Simulation summary

* tetragonal SnC (tin monocarbide) (P4_2/mnm), -0.5% uniaxial strain along [001]: rev-vdW-DF2 computed direct band gap 0.922 eV